Simulation summary

| Crystal | Symmetry | System | Theory | Surface energy σ [J/m²] |
|---|---|---|---|---|
| Y2MoTe3O12 | Pnma | (100)-oriented surface | r2SCAN+rVV10 | 0.32 |